| formula | space group | case | theory | remark | result |
|---|---|---|---|---|---|
| monoclinic ZnWO4 | - | +1% [010] uniaxial strain | r2SCAN meta-GGA | - | energy relative to the unstrained cell 0.486 meV/atom; uniaxial stress, positive in tension 1.403 GPa |
| Sc3Pd2Ni | P4/mmm | -2% [110] uniaxial strain | OFR2 | doubtful | energy relative to the unstrained cell 2.286 meV/atom |